formula  symmetry  system  expt.  functional  result
CuSnBiSe3  P21/m  neutral Cu-on-Sn antisite, 24-atom cell  -  HSE06  computed widest gap near the Fermi level 0.535 eV; computed gap between filled and empty levels 0.376 eV; net spin moment of the cell 1 μB; largest spin moment on one atom 0.272 μB
AgAlAu₂  P4/mmm, no. 123  neutral silver antisite on the gold site (AgAu), 32-atom cell  -  r²SCAN  density of states within about 0.4 eV of the Fermi level 0.273 states/eV per atom
TiWNiCu  P4mm  Pt substituting for Cu, 1 in 8  -  r2SCAN+rVV10  density of states within about 0.4 eV of the Fermi level 0.739 states/eV per atom; spin polarisation near the Fermi level 10.94 %; largest spin moment on one atom 0.671 μB
Hf3Ti2S10  -  Se substituting for S (site 3 of 5) in a sheet, 1 in 20  -  HSE06  electron affinity 5.31 eV
ordered Ta₀.₂₅Nb₀.₇₅Ru  P4/mmm, no. 123  (1 1 0)-oriented surface, 4.3 Å film  -  HSE12s  work function 4.43 eV
Sc6ZrS8  Fm-3m  neutral N interstitial, 30-atom cell  -  r²SCAN  largest shift of a host atom 0.941 Å
γ-iron  -  -  ordered moment = 0.7 μB (γ (fcc), for Fe, approximate, metastable γ-Fe at low temperature)  HSE06  density of states within about 0.4 eV of the Fermi level 0.557 states/eV per atom; spin polarisation near the Fermi level -61.08 %; largest spin moment on one atom 3.091 μB
N₂ScY  I4₁/amd, no. 141  -  -  HSE06  computed band gap 1.00 eV